## 3R-NbSe₂, -0.5% uniaxial strain along [11-20]
optB88-vdW results
mean density of states in a window of roughly ±0.2 eV centred on EF: 0.982 states/eV per atom
average band velocity magnitude at EF: 2.200 10⁵ m/s
E(ε) − E(0): 0.190 meV per atom
uniaxial stress σ (positive in tension): -0.609 GPa